HISS run on β-Si3N4, N_Si center, net magnetization 1 μB (q = +2), 0 μB (q = +1) (remark: a lower electronic state was found; such values missed their lab check) finished: E_rel (q = +1, from the q = +2 geometry) = 1.55 eV